Task: estimate the transition-state theory on RPBE//r2SCAN+rVV10 result for the etch step (*Ge)2(*GeH)Ge(SH) + H2O(g) → (*Ge)2Ge(OH)(SH) + *GeH2 (H2O breaking the Ge-Ge dimer bond) on Ge(100)-(2×1) slab, one SH plus one H per dimer, every SH on the same row side (at the site Ge, initially S at 2.26 Å and Ge at 2.45, 2.46, 2.50 Å, surface cell of 1.28 nm²) (remark: r2SCAN+rVV10 missed its lab check on barriers).
Answer: log10 of the rate per vacant site in s⁻¹ for barrier crossing from the gas phase, 1 Torr and 25 °C -22.4, log10 of the rate per vacant site in s⁻¹ for barrier crossing from the gas phase, 1 Torr and 250 °C -12.0 and log10 of the rate per vacant site in s⁻¹ for barrier crossing from the gas phase, 1 Torr and 600 °C -6.3

Q: What does transition-state theory on rev-vdW-DF2//r2SCAN+rVV10 give for the reaction O-WF5* + MeNH2 → O-WF4(NHMe)* + HF (co-reactant's ligand exchange; following O-H* + WF6 → O-WF5* + HF; the grafted W is bonded to one O of the surface) on (101) face of α-cristobalite (SiO₂) bearing 4.9 single silanols (≡Si–OH) per square nanometre (simulation cell of area 1.63 nm²) (remark: r2SCAN+rVV10 missed its lab check on barriers; a higher saddle may lie on the way)?
A: The base-10 logarithm of the forward reaction rate (s⁻¹ per vacant site) for the gaseous reactant at 1 Torr and 100 °C is -0.2, the base-10 logarithm of the forward reaction rate (s⁻¹ per vacant site) for the gaseous reactant at 1 Torr and 200 °C is 0.0, the base-10 logarithm of the forward reaction rate (s⁻¹ per vacant site) for the gaseous reactant at 1 Torr and 300 °C is 0.2, the base-10 logarithm of the forward reaction rate (s⁻¹ per vacant site) for the gaseous reactant at 1 Torr and 400 °C is 0.4, the log10 of the first-order rate constant in s⁻¹ for barrier crossing from the adsorbed state at 100 °C is 2.0 and the log10 of the first-order rate constant in s⁻¹ for barrier crossing from the adsorbed state at 200 °C is 4.6.

Q: What does transition-state theory on HSE06-D3(BJ)//r2SCAN+rVV10 give for the reaction O-H* + SbCl3 → O-SbCl2* + HCl (first ligand exchange) on hydroxylated α-Al2O3(0001), with 15.3 bridging OH per nm² (1.37 nm² cell) (remark: r2SCAN+rVV10 missed its lab check on barriers; a higher saddle may lie on the way)?
A: The log₁₀ of the rate of crossing the barrier from the gas, per free site, in s⁻¹, at p = 1 Torr and T = 300 °C is 4.0, the log₁₀ of the rate of crossing the barrier from the gas, per free site, in s⁻¹, at p = 1 Torr and T = 400 °C is 3.6, the log₁₀ of the first-order rate constant for reaction from the adsorbed state, in s⁻¹, at 100 °C is 2.5, the log₁₀ of the first-order rate constant for reaction from the adsorbed state, in s⁻¹, at 200 °C is 4.7, the log₁₀ of the first-order rate constant for reaction from the adsorbed state, in s⁻¹, at 300 °C is 6.1 and the log₁₀ of the first-order rate constant for reaction from the adsorbed state, in s⁻¹, at 400 °C is 7.1.

Task: estimate the transition-state theory on r2SCAN+rVV10 result for the etch step (*Si)3Si• + C2F6(g) → (*Si)3SiF + CF3(CF2)(g) (the dangling bond taking F from C2F6) on H-covered Si(111) with one adatom bound to each topmost Si (in-plane cell area of 1.15 nm²) (remark: this method missed its lab check on barriers; semilocal DFT tends to lower or remove radicals' barriers).
Answer: base-10 logarithm of the reaction rate in s⁻¹ per unoccupied site, starting from the gaseous reactant at 1 Torr and 25 °C -13.0, base-10 logarithm of the reaction rate in s⁻¹ per unoccupied site, starting from the gaseous reactant at 1 Torr and 250 °C -6.4, base-10 logarithm of the reaction rate in s⁻¹ per unoccupied site, starting from the gaseous reactant at 1 Torr and 600 °C -2.7, base-10 logarithm of the first-order rate constant in s⁻¹ for reaction of the adsorbed reactant at 25 °C -4.2 and base-10 logarithm of the first-order rate constant in s⁻¹ for reaction of the adsorbed reactant at 250 °C 3.2

Task: estimate the transition-state theory on rev-vdW-DF2//r2SCAN+rVV10 result for the etch step (*N)SiF3 + FNO(g) → *N(NO) + SiF4(g) (FNO breaking the last Si-N back bond; once the site has reacted with 2 HF) on (0001)-oriented β-Si₃N₄ covered by NH₂ and NH species at respective areal densities of 6.0 and 6.0 per nm² (in-plane cell area of 1.50 nm²) (remark: r2SCAN+rVV10 missed its lab check on barriers; a lower path may exist).
Answer: base-10 logarithm of the reaction rate in s⁻¹ per unoccupied site, starting from the gaseous reactant at 1 Torr and 25 °C 0.4, base-10 logarithm of the reaction rate in s⁻¹ per unoccupied site, starting from the gaseous reactant at 1 Torr and 250 °C 0.4, base-10 logarithm of the reaction rate in s⁻¹ per unoccupied site, starting from the gaseous reactant at 1 Torr and 600 °C 0.6, base-10 logarithm of the first-order rate constant in s⁻¹ for reaction of the adsorbed reactant at 25 °C 2.7, base-10 logarithm of the first-order rate constant in s⁻¹ for reaction of the adsorbed reactant at 250 °C 6.5 and base-10 logarithm of the first-order rate constant in s⁻¹ for reaction of the adsorbed reactant at 600 °C 8.5

Task: estimate the transition-state theory on RPBE//r2SCAN+rVV10 result for the ligand transfer F* + SnCl4 → Cl* + SnFCl3, which hands Cl to the added Al atom (originally bonded to 5 F) on α-AlF3(01-12) with one added AlF3 unit (1.92 nm² cell) (remark: r2SCAN+rVV10 missed its lab check on barriers; a lower path may exist).
Answer: log10 of the rate per vacant site in s⁻¹ for barrier crossing from the gas phase, 1 Torr and 150 °C -12.7, log10 of the rate per vacant site in s⁻¹ for barrier crossing from the gas phase, 1 Torr and 250 °C -10.1 and log10 of the rate per vacant site in s⁻¹ for barrier crossing from the gas phase, 1 Torr and 350 °C -8.3

Task: estimate the transition-state theory on rev-vdW-DF2//r2SCAN+rVV10 result for the ligand transfer F* + GeCl4 → Cl* + GeFCl3, which hands Cl to a top Sn atom (originally bonded to 6 F) on SnF4(001) (1.65 nm² cell) (remark: r2SCAN+rVV10 missed its lab check on barriers).
Answer: log10 of the rate per vacant site in s⁻¹ for barrier crossing from the gas phase, 1 Torr and 150 °C -7.5, log10 of the rate per vacant site in s⁻¹ for barrier crossing from the gas phase, 1 Torr and 250 °C -6.0, log10 of the rate per vacant site in s⁻¹ for barrier crossing from the gas phase, 1 Torr and 350 °C -4.9, log10 of the first-order rate constant in s⁻¹ for reaction of the adsorbed reactant at 150 °C 1.6, log10 of the first-order rate constant in s⁻¹ for reaction of the adsorbed reactant at 250 °C 3.5 and log10 of the first-order rate constant in s⁻¹ for reaction of the adsorbed reactant at 350 °C 4.8

Q: What does transition-state theory on ωB97M-V//r2SCAN+rVV10 give for the reaction H2 → H* + H* (dissociative adsorption) on adsorbate-free monoclinic WO₃(001) (surface supercell of 1.08 nm²) (remark: r2SCAN+rVV10 missed its lab check on barriers)?
A: The log₁₀ of the rate of crossing the barrier from the gas, per free site, in s⁻¹, at p = 1 Torr and T = 100 °C is -11.6, the log₁₀ of the rate of crossing the barrier from the gas, per free site, in s⁻¹, at p = 1 Torr and T = 200 °C is -8.5, the log₁₀ of the rate of crossing the barrier from the gas, per free site, in s⁻¹, at p = 1 Torr and T = 300 °C is -6.5 and the log₁₀ of the rate of crossing the barrier from the gas, per free site, in s⁻¹, at p = 1 Torr and T = 400 °C is -5.1.